According to r2SCAN, a Zn atom (bonded to 4 O; 2.25 Å from the defect) at an O vacancy (charge +2; the missing O was bonded to 3 In and 1 Zn; nearest metals In at 2.1 Å, Zn at 2.2 Å, In at 2.4 Å, In at 2.9 Å and Ga at 3.0 Å) in InGaZnO4 with an amorphous structure (remark: not checked against measurements; a learned potential made the glass; without the cell's charged background, about 0.2 eV higher per unit of positive charge; with the core hole its sign may differ) has an initial-state Zn 1s binding-energy shift (relative to its element's mean in the defect-free film) of -0.07 eV and an initial-state Zn 1s binding-energy shift (relative to the same atom without the defect) of -0.05 eV.